| Crystal | Space group | Functional | Remark | Result |
|---|---|---|---|---|
| ScAsTe | Pnma | r²SCAN+SOC | doubtful: the gap is so narrow that the bands may be inverted | direction-averaged hole mass mh (harmonic mean) 0.340 m_0 |
| Sn₂NiF₆ | P3̄, no. 147 | DFT-PBEsol | - | direction-averaged hole mass mh (harmonic mean) 4.575 m_0; Voigt–Reuss–Hill shear modulus 16.64 GPa; E_VRH 40.42 GPa; C11 80.12 GPa; C12 29.37 GPa; C13 6.18 GPa |